Compound & Symmetry & System & Theory & Remark & Result \\
\hline
amorphous SiO$_2$ with 4.1 OH/nm² & - & reaction O-[C5H15N2Si]* + HfCl4 → O-HfCl3* + [C5H15N2Si]Cl at a full inhibitor layer of tris(dimethylamino)(methyl)silane (bound by SiMe(NMe2)3 + H* → SiC5H15N2* + C2H7N; 1.4 per nm²), 1.45 nm² cell & r2SCAN+rVV10 & an unconfirmed saddle; one patch of a glass that a learned potential made; other bonds change too; the slab has a lower form & Bader charge on the reacting O atom in the transition state -1.62 e; Bader charge on the reacting Si atom in the transition state 3.08 e; Bader charge on the reacting Hf atom in the transition state 2.55 e; Bader charge on the reacting Cl atom in the transition state -0.72 e \\
interstitial chlorine in amorphous InGaZnO$_4$ quenched at 270 K/ps & - & charge -1, as a chloride ion, with Cl bonded to In at 2.48 Å, In at 2.90 Å & r2SCAN meta-GGA & a learned potential made the glass & highest harmonic frequency from a partial Hessian of the defect atoms only 262 cm^-1; net charge on that Cl (Bader partitioning) -0.67 e \\
gas-phase dissociative electron attachment e⁻ + EtCOMe → CH3C(O)CH2 + CH3⁻ & - & parent molecule: 2-butanone & r2SCAN-D4//ωB97X-D3(BJ) & not checked against measurements & 0 K thermochemical limit for the reaction 3.33 eV \\
isolated neutral O–As diatomic system & - & lowest electronic state found, head-on collision, by centre-of-mass energy & scalar-relativistic CCSD(T) & not checked against measurements & r$_{min}$(E = 1000 eV) 0.4039 Å; r$_{min}$(E = 3000 eV) 0.2594 Å \\
gallium arsenide (GaAs) & No. 216 & C_As substitutional defect in the As core of a 60° full dislocation, Burgers vector 1/2⟨110⟩, line along ⟨110⟩, glide plane (111), core structure: glide set, with a 5/7 ring and a single period, one defect per 16.0 Å of line & r2SCAN meta-GGA & - & nearest-neighbor distance of C in bulk, q = -1 2.04 Å; Löwdin atomic charge on C in the bulk (q = -1) -0.75 e \\
amorphous In-Ga-Zn-O (In:Ga:Zn = 4:1:1) & - & O atom (bonded to 2 In, 1 Ga and 1 Zn at 1.88 to 2.33 Å), defect-free, quenched sample 1 & HSE06 on r2SCAN geometries & such values missed their lab check; a learned potential made the glass & ¹⁷O NMR quadrupolar coupling parameter C_Q 4.01 MHz \\
isolated neutral Co–Te diatomic system & - & lowest electronic state found, spin-unrestricted & scalar-relativistic r2SCAN & - & ⟨S^2⟩ at 0.7 Å separation 0.76; ⟨S^2⟩ at 0.8 Å separation 0.76; ⟨S^2⟩ at 0.9 Å separation 0.76; ⟨S^2⟩ at 1 Å separation 0.76; ⟨S^2⟩ at 1.1 Å separation 0.76; ⟨S^2⟩ at 1.2 Å separation 3.75 \\
adsorbed MoO$_2$(CH$_3$)Cl on Mo(321) & - & - & rev-vdW-DF2 & - & longest C–H bond in the adsorbed species 1.16 Å; d(Mo–Cl) in the adsorbate 2.55 Å; longest Mo–O bond in the adsorbed species 2.19 Å \\
gaseous W(OMe)3⁺ & - & cation of: trimethoxotungsten & ωB97M-V//ωB97X-D3(BJ) & - & 2S+1 (ground state) 1 \\
gas-phase dissociative ionization e⁻ + SnH3(OiPr) → SnH3⁺ + OiPr + 2 e⁻ & - & - & CCSD(T)//ωB97X-D3(BJ) & not checked against measurements & 0 K thermochemical limit for the reaction 11.07 eV \\
dissociation of adsorbed SiH$_2$Cl$_2$ into adsorbed SiHCl$_2$ and H on Si/Ti-terminated C54 TiSi$_2$(131) (a < b < c setting) & - & - & RPBE//rev-vdW-DF2 & not checked against measurements & ΔE of reaction with adsorbates at infinite separation -0.40 eV \\
monoclinic HfO$_2$ & No. 14 & complex formed by a C-for-O substitution and a vacancy on the O sublattice, charge +1, spin 1/2, on the O site with 4 Hf at a mean 2.20 Å and the O site with 3 Hf at a mean 2.08 Å, about C1 symmetry, nucleus: Hf with 6 O at 2.05 to 2.28 Å and 1 C at 2.37 Å, 2.37 Å from the atom with the most spin & PBEsol on HSE06 geometries & this charge is never the stable one & Voronoi atomic spin population ρ 0.027 electrons \\